Calculated properties

Within DFT (PBE), Cs2LiSbBr6 (Amm2) (+1.5% shear strain between [001] and [100]) is found to have a ⟨dNN⟩ of 2.924 Å, a minimum first-shell coordination distance d_min of Li of 2.788 Å and a longest center-to-vertex distance in the Li coordination polyhedron of 3.227 Å. Within PBE+D3(BJ), W4SeS7 (Cm) (-3% biaxial strain in the (100) plane, other dimensions held) (remark: doubtful) is found to have an average electron effective mass of 0.41 mₑ. Within DFT (PBEsol), In₂SbAl₂As₅ (R3m, #160) (keeping the In₂GaAl₂As₅ lattice) is found to have a ⟨dNN⟩ of 2.489 Å and an average Sb-site bond length (4 nearest neighbors) of 2.697 Å. Within r2SCAN meta-GGA, AlCuRuW (Pmmm, #47) (7.5 GPa) is found to have a density of states within about 0.2 eV of the Fermi energy of 0.402 states/eV per atom and an average Fermi velocity of 5.675 10⁵ m/s.